SrV₂O₅ (space group Pmmn) by HSE (remark: doubtful) => computed largest gap near E_F 3.364 eV